{"formula": "zinc-blende AlAs", "sg": "F-43m", "xc": "r²SCAN", "average vibrational frequency of the aluminum atoms [cm-1]": 303, "average vibrational frequency of the arsenic atoms [cm-1]": 177}